Calculated properties

Formula & System & Functional & Remark & Breaking Mo-O bond distance at the TS [Å] & Total net Bader charge of the adsorbed species in the TS geometry [e] & ZPE correction to the forward barrier [eV] \\
\hline
dissociation of adsorbed MoO₂F₂ into adsorbed MoOF₂ and O on NH-precovered Mo(110) (10.7 NH per nm²) & 1.12 nm² of surface per periodic cell & rev-vdW-DF2 & the barrier may be too high, as the path starts above the reactants' lowest state; the saddle has no imaginary mode on a rigid slab; the layer rearranges into a higher form than its reference, and a lower one may exist; the saddle is mainly another motion than the bond's breaking & 1.88 & -1.76 & 0.00 \\